Formula, Space group, System, Theory, Remark, Result
Heusler Pd2TiSn, -, "neutral Pd vacancy (V_Pd), palladium-rich environment", r2SCAN, "Another defect let the crystal relax to a form that is 5 meV per atom lower, so the crystal may be unstable, though in a metal so small a gain may come from the sampling of k-points", defect formation energy (no ionic relaxation) 1.20 eV; change in total magnetization 0.0 Bohr magnetons
Ag6SbF12 (11-20), #148, "AgF-terminated, with AgF and 2 F beneath", r2SCAN, -, surface energy per unit area 0.3 J/m2
SrMg2P2 (0001), #164, "Mg-terminated, with P beneath, from the bulk band edges", HSE06, -, EA 2.1 eV
Mg5(BO3)3F, Pnma, "Cl on O's site, site 8d at 0.01 0.14 0.81, in the growth that favours it most", r²SCAN with HSE06 band edges, -, defect formation energy at the valence band maximum (q = +1) -1.48 eV; defect formation energy at the valence band maximum (q = 0) 3.92 eV; defect formation energy at the valence band maximum (q = -1) 8.75 eV
GeSiO4 (0001), #152, "O-terminated, with Ge beneath, from the bulk band edges", HSE06, -, EA 4.8 eV
monoclinic HfO2, P21/c, C on O's site next to interstitial F, PBE0, C_O–F_i(+4) can rearrange into a lower defect; C_O–F_i(+3) can rearrange into a lower defect; C_O–F_i can rearrange into a lower defect, trap level Et − Ev (4+/3+) 2.23 eV
In2O(PO4), #2, -, r2SCAN, -, minimum phosphorus–oxygen bond distance d_min 1.53 Å; minimum indium–oxygen bond distance d_min 2.12 Å
C9H10AgNO3, P21, "(001) surface, ending in 2 H over O, from the bulk band edges", r²SCAN+rVV10, -, IP 5.2 eV
Pb2UTeO8 (010), #14, "O-terminated, with Pb beneath", r2SCAN, -, surface energy per unit area 0.8 J/m2
NiPdO3 (01-12), #148, "terminated by 2 O, with Ni beneath", r²SCAN+U, -, surface energy per unit area 1.5 J/m2
W, #229, "diffusion of W-site Ni via W vacancies, bcc", r2SCAN, -, migration barrier for 3D diffusion 1.78 eV; max. ETS over solute jumps 0.87 eV; diffusion activation energy 5.16 eV; vacancy formation energy E_f 3.67 eV; solute-vacancy binding energy (positive = attractive) 0.29 eV
GeAs2O4, #14, "O vacancy (V_O), 4e site (0.46, 0.11, 0.75)", HSE06, further charges may be stable, trap level Et − Ev (2+/0) 1.05 eV; trap depth Ec − Et (2+/0) 2.93 eV
Al2MoO6, #136, "native O interstitial (O_i), growth conditions giving the lowest defect formation energy", r²SCAN with HSE06 band edges, further charges may be stable, defect formation energy at the valence band maximum (q = 0) 3.84 eV
ZB InP, -, interstitial Cr (Cr_i), r²SCAN+rVV10 with HSE06 band edges, further charges may be stable, trap level Et − Ev (2+/+) 0.23 eV; trap depth Ec − Et (2+/+) 1.18 eV
CuInSeS, Cc, "Mg on Cu's site, in the growth that favours it most", r²SCAN with HSE06 band edges, -, defect formation energy at the valence band maximum (q = +1) -0.28 eV; defect formation energy at the valence band maximum (q = 0) 0.71 eV
KZn4P3, #166, native P interstitial (P_i), r²SCAN with HSE06 band edges, further charges may be stable, trap level Et − Ev (0/-) 0.01 eV; trap depth Ec − Et (0/-) 1.19 eV
MgRhF6 (0001), #148, "terminated by 3 F, with Rh beneath and, on the other side, Mg-terminated, with 3 F beneath", r2SCAN, -, surface energy γ̄ (mean of top and bottom surfaces) 0.62 J/m2; mean direction-averaged surface stress (tensile positive) -1.1 N/m
bismuthinite (Bi2S3), -, "migration of the S vacancy, ion charge: -2, path: the easiest", r²SCAN+rVV10 on a learned potential's paths, -, migration barrier 0.51 eV
CaBiVO5, Pbca, "(010) surface, ending in O over Ca", r2SCAN, -, surface energy per unit area 1.0 J/m2
ScPtP (210), #62, "P-terminated, with Sc beneath", r2SCAN, -, surface energy per unit area 1.0 J/m2
Sc3PdPt2In3 (11-20), #189, "Sc-terminated, with PdPt2 beneath and, on the other side, terminated by 2 Sc, with In beneath", r2SCAN, -, surface energy γ̄ (mean of top and bottom surfaces) 1.49 J/m2; mean direction-averaged surface stress (tensile positive) -0.1 N/m
Ca3Ge2As4, P21/c, "Sn on As's site, site 4e at 0.49 0.2 0.77", r²SCAN with HSE06 band edges, -, "zero-phonon line energy E_ZPL for capture of an electron by the defect with charge 0 0.73 eV; relaxation energy E_rel (electron capture, initial charge 0) 0.19 eV; average phonon energy for electron capture in charge state 0 24 meV; S (Huang–Rhys, lower bound) for e⁻ capture at q = 0 8.1; classical electron capture barrier ΔEb (initial charge 0) 0.37 eV; emission maximum assuming radiative electron capture by a center of charge 0 0.54 eV"
ilmenite-type TiSnO3, R-3, F on O's site, r²SCAN+rVV10 with HSE06 band edges, -, unpaired-electron count n_unp at a net charge of +1 0.00; unpaired-electron count n_unp at a net charge of 0 1
η-Mn3N2 (110), #139, "Mn3N2-terminated, with Mn3N2 beneath", r2SCAN, -, work function 3.5 eV